First-principles data

Q: What does r2SCAN+rVV10 give for Ac3ThPSe5 (space group Pmn21, orthorhombic)?
A: The calculated E_gap is 0.77 eV.

Task: estimate the r2SCAN+U result for AgMnF3 (space group R-3c, rhombohedral).
Answer: volume per atom 13.5 Å^3/atom